Calculated properties

We ran DFT (r2SCAN) on Ti3RePd2 (P4/mmm) (on the lattice of Ti3ReNi2) and found that its theoretical Eg is 0.0 eV.
We ran DFT-PBEsol on ZrSi2O6 (#162) and found that its theoretical Eg is 3.8 eV.